Computed values

r2SCAN meta-GGA predicts that VSr₂N₃ [No. 63] has a mean electron effective mass of 0.55 electron masses.